ZrW2TiSi4 (Pmm2) by DFT-LDA → density of states within about 0.2 eV of the Fermi level 0.421 states/eV per atom
Ga2AlScO6 (Cm, monoclinic) by DFT (r2SCAN) → volume 10.3 Å³ per atom
NbRu3Al2 (Cmmm), +2.4% uniaxial strain along [001] by DFT (PBEsol) → volume 14.1 Å³ per atom
moncheite (platinum ditelluride) by DFT (r2SCAN) → density of states within about 0.2 eV of the Fermi level 0.396 states/eV per atom, mean Fermi velocity 5.983 10⁵ m/s
Ga2InScO6 (P-3m1, trigonal) by MACE-MPA-0 (machine-learned potential) → shear modulus (Hill average) 74.49 GPa, Young's modulus (Hill average) 194.4 GPa, elastic constant C11 256.6 GPa, elastic constant C12 132.7 GPa, elastic constant C13 120.1 GPa, elastic constant C33 239.1 GPa
GaAl2N2As (P3m1) by PET-OMat-S (machine-learned potential) → bulk modulus 114 GPa
Nb2Se5 (Pmmn, orthorhombic) by SevenNet-0 (machine-learned potential) → bulk modulus 55 GPa
Na3V6N11 (P4bm), at 10 GPa by DFT (PBEsol) → change in volume -17.16 %
HfTi2W3N6 (P3m1) by PET-OMAD-S (machine-learned potential) → energy of formation -1.01 eV per atom
MgZnO2 (P-4m2), +1.8% shear strain between [100] and [001] by DFT-LDA → static permittivity 7.0
CuNi2Co (P3m1, trigonal) by DFT (PBEsol) → lattice constant a 2.457 Å, lattice constant c 8.125 Å, density 9.376 g/cm³, mean distance to the nearest neighbour 2.437 Å
ScGaO3 (Cm, monoclinic) by DFT (PBEsol) → density 4.614 g/cm³, mean distance to the nearest neighbour 1.922 Å, lattice constant a 12.66 Å, lattice constant b 3.168 Å, lattice constant c 6.037 Å, β of the conventional cell 104.8 °